First-principles data

HISS predicts that a sheet of Mn2NiO8 in P-3 (1 layer) has a calculated bandgap of 2.46 eV. HSE06 gives Se substituting for Bi in hexagonal K3Bi in P63/mmc (1 in 6) (remark: doubtful) a total spin magnetic moment of the cell of 0.995 μ_B. PBEsol predicts that a CoPd2(010) slab in Immm, no. 71 (9.2 Å thick) has a work function of 4.94 eV. GAM gives tungsten incorporated on the titanium sublattice (W_Ti) in layered perovskite O4Sr2Ti (1 of 9 replaced) (remark: doubtful: it includes the strain energy of another functional's geometry) an energy of substitution of 3.89 eV. r2SCAN+D3(BJ)-ATM predicts that a neutral missing platinum atom (V_Pt) in Ca2GePt2 in Fdd2, no. 43 (cell size N_atoms = 30) has a DOS within ~0.4 eV of EF of 0.374 states/eV per atom. HSE06 gives a GePtTe(010) slab in Pca21, no. 29 (6.3 Å thick) a calculated Eg^dir of 1.115 eV. r2SCAN predicts that silver incorporated on the indium sublattice (Ag_In) in InIr2W in P4/mmm, no. 123 (1 of 8 replaced) has a DOS within ~0.4 eV of EF of 0.461 states/eV per atom. HSEsol predicts that the (100) surface of RbGdTe4 in P4/nbm (10.1 Å film) has an ionisation energy of 5.00 eV. LDA predicts that BeCdSSe in P3m1, no. 156 has a harmonic mean of the directional hole effective masses of 0.330 m₀. SOGGA predicts that a neutral Cu-on-Ta antisite in TaCuGe2 in P4/nmm (32-atom cell) has a DOS within ~0.4 eV of EF of 0.255 states/eV per atom. r2SCAN gives a Hg2MgTe5Zn2(100) slab in I-4m2, no. 119 (4.5 Å thick) an ionisation energy of 5.29 eV. MEAM (force field) gives Ag3Cu2 in I4/mmm, no. 139 a shear modulus (VRH average) of 44.20 GPa, a VRH Young's modulus of 118.5 GPa, a c11 of 195.5 GPa, a c12 of 84.20 GPa, a c13 of 107.1 GPa and a c33 of 135.2 GPa. r2SCAN predicts that an Ag2BaIn2(100) slab in P4/nmm, no. 129 (9.5 Å thick) (remark: doubtful: the cells may differ in a second way, such as a distortion that only some of them made, so their differences needn't come from the stated change) has a work function of 3.48 eV. HSE06 predicts that a CdCu2Se3SiTe(010) slab in Cm, no. 8 (8.2 Å thick) has a surface formation energy of 0.38 J/m². r2SCAN gives a neutral silicon-on-germanium antisite defect (Si_Ge) (site 4 of 4) in CGeSi in P1, no. 1 (48-atom cell, μi = μi(pure element)) an energy of formation of -0.57 eV. optPBE-vdW predicts that a neutral H interstitial in IrCo4 in I4/mmm (25-atom cell, Co-rich) (remark: doubtful: it includes the strain energy of another functional's geometry) has an energy of formation of 0.48 eV. PBEsol gives chromium incorporated on the manganese sublattice (Cr_Mn) in MnO4W in P-1, no. 2 (1 of 6 replaced) an a of 4.652 Å, a lattice parameter b of 5.528 Å, a length of lattice vector c of 5.585 Å, an average bond length at the dopant site (6 nearest neighbors) of 1.981 Å and a relative variation of the volume per atom of -0.330 %. r2SCAN predicts that the (001) surface of Y3Te2S2 in C2/m (21.5 Å film) has a DOS within ~0.2 eV of EF of 0.270 states/eV per atom. optPBE-vdW gives an AgInSrZn2(100) slab in Imm2, no. 44 (4.3 Å thick) (remark: doubtful: it includes the strain energy of another functional's geometry) a surface formation energy of 0.75 J/m². r2SCAN predicts that a BiPd8Pt2(100) slab in C2/m, no. 12 (13.8 Å thick) has a DOS within ~0.2 eV of EF of 1.135 states/eV per atom. HSE06 gives an At3CsK2(11-20) slab in P-3m1, no. 164 (10.4 Å thick) an electron affinity of 1.98 eV. HSE06 predicts that Al2Au2STe3 in P1, no. 1 has a calculated bandgap of 1.91 eV. r2SCAN+rVV10 gives a neutral Ca vacancy in CaAl2Si2 in P63/mmc (30-atom cell) a DOS within ~0.4 eV of EF of 0.235 states/eV per atom. PBEsol gives Cs2Ag2CrTe4 in C2/m an E_f of -0.44 eV per atom.